Compound; Space group; Theory; Remark; Result
Ag5Mg; R32, rhombohedral; DFT-r2SCAN; without LO-TO splitting; maximum zone-center phonon frequency (no LO-TO splitting) 214 1/cm
La2CoGa; R3m, rhombohedral; DFT-r2SCAN; -; formation enthalpy -0.3 eV atom⁻¹